compound; symmetry; system; theory; remark; result
orthorhombic Y₅ScFe₂O₂; Amm2, No. 38; -; DFT (r2SCAN); doubtful: it includes the strain energy of another functional's geometry; heat of formation -1.16 eV/atom
hexagonal RbScS₂; P6₃/mmc, No. 194; on the lattice of CsScS2; LAK; -; computed Eg (direct) 2.837 eV
hexagonal CuH; P6₃mc, No. 186; +2.4% biaxial strain in the (0001) plane, other dimensions held; TPSS; -; CBM effective mass 0.18 m_0
tetragonal La₂Hf₂O₅Se₂; I4/mmm, No. 139; -; mBJ; -; median optical transition energy E_med 7.288 eV
Au6CdSb; Pmm2; -; DFT (r2SCAN); -; computed energy gap 0.00 eV
tetragonal BaPbTa₂S₆; P4/mmm, No. 123; -; DFT (PBEsol); doubtful; density of states within about 0.2 eV of the Fermi energy 0.303 states/eV per atom
tetragonal MgBeZn₂Se₄; I-42m, No. 121; -; hybrid DFT (HSE06); -; "computed Eg (direct) 3.149 eV; directional harmonic mean hole mass ⟨1/mh*⟩⁻¹ 0.365 m_0"
tetragonal MgPd₄Zn₂Ga; P4/mmm, No. 123; -; DFT (r2SCAN); -; "length of lattice vector a 4.104 Å; lattice constant c 6.869 Å; crystal density 9.337 g/cm^3; mean nearest-neighbour (NN) spacing 2.655 Å"